We ran r2SCAN meta-GGA on a neutral Al vacancy in AlTi2 [No. 189] (simulation box of 36 atoms) and found that its average displacement of first-nearest-neighbor atoms away from the defect site is -0.006 Å and its maximum host-atom displacement is 0.064 Å. When a neutral N vacancy (site 3 of 4) in Al3Ga3N4P2 [No. 156] (simulation box of 36 atoms) is calculated with r2SCAN meta-GGA, the average displacement of first-nearest-neighbor atoms away from the defect site is -0.065 Å and the maximum host-atom displacement is 0.132 Å. We ran r2SCAN meta-GGA on a neutral As vacancy (next to 4 In) in AlIn5N4As2 [No. 156] (simulation box of 36 atoms) and found that its average displacement of first-nearest-neighbor atoms away from the defect site is -0.350 Å and its maximum host-atom displacement is 0.399 Å. When neutral Se on the S site in Zn2HgSSe2 [No. 119] (simulation box of 30 atoms) is calculated with r2SCAN meta-GGA, the average displacement of first-nearest-neighbor atoms away from the defect site is 0.092 Å and the maximum host-atom displacement is 0.092 Å. We ran r2SCAN meta-GGA on a neutral C vacancy (site 1 of 2) in V4C3 [No. 65] (simulation box of 28 atoms) and found that its average displacement of first-nearest-neighbor atoms away from the defect site is 0.020 Å and its maximum host-atom displacement is 0.078 Å. We ran r2SCAN meta-GGA on a neutral Sn vacancy in BaPd2SnSb [P4/nmm] (30-atom cell) and found that its average displacement of first-nearest-neighbor atoms away from the defect site is 0.095 Å and its maximum host-atom displacement is 0.113 Å. We ran DFT (PBEsol) on a neutral O vacancy (site 2 of 5) in ULiBO5 [No. 14] (simulation box of 32 atoms) and found that its average displacement of first-nearest-neighbor atoms away from the defect site is 0.450 Å and its maximum host-atom displacement is 0.591 Å. When a neutral Se vacancy (site 4 of 7) in Pt3SnSSe7 [No. 156] (simulation box of 36 atoms) is calculated with r²SCAN+D3(BJ), the average displacement of first-nearest-neighbor atoms away from the defect site is -0.003 Å and the maximum host-atom displacement is 0.101 Å. When neutral As on the Sb site (site 1 of 4) in GaIn5As2Sb4 [No. 6] (simulation box of 24 atoms) is calculated with DFT (PBEsol), the average displacement of first-nearest-neighbor atoms away from the defect site is -0.162 Å and the maximum host-atom displacement is 0.214 Å. When a neutral Bi vacancy in BiBa4Se2 [No. 141] (simulation box of 28 atoms) is calculated with r2SCAN meta-GGA, the average displacement of first-nearest-neighbor atoms away from the defect site is 0.012 Å and the maximum host-atom displacement is 0.092 Å. When a neutral Ti vacancy in Al3RuTi2 [No. 194] (simulation box of 36 atoms) is calculated with r2SCAN meta-GGA, the average displacement of first-nearest-neighbor atoms away from the defect site is 0.054 Å and the maximum host-atom displacement is 0.303 Å. We ran r2SCAN meta-GGA on a neutral Zr vacancy in Ni4Zr3Si2 [No. 157] (simulation box of 27 atoms) and found that its average displacement of first-nearest-neighbor atoms away from the defect site is -0.056 Å and its maximum host-atom displacement is 0.410 Å. We ran r2SCAN meta-GGA on neutral vanadium on the Sb site in VHf6Sb2 [No. 157] (simulation box of 27 atoms) and found that its average displacement of first-nearest-neighbor atoms away from the defect site is -0.105 Å and its maximum host-atom displacement is 0.282 Å. We ran r2SCAN meta-GGA on a neutral N vacancy in Ca4Pd2N [I4/mmm] (35-atom cell) and found that its average displacement of first-nearest-neighbor atoms away from the defect site is 0.166 Å and its maximum host-atom displacement is 0.385 Å. When a neutral Ti-on-Au antisite in Ti4AuInN2 [P-6m2] (32-atom cell) is calculated with r2SCAN meta-GGA, the average displacement of first-nearest-neighbor atoms away from the defect site is 0.008 Å and the maximum host-atom displacement is 0.049 Å. We ran r²SCAN+rVV10 on a neutral Se-on-W antisite (site 2 of 2) in W2CrS4Se2 [P3m1] (36-atom cell) and found that its average displacement of first-nearest-neighbor atoms away from the defect site is 0.075 Å and its maximum host-atom displacement is 0.126 Å.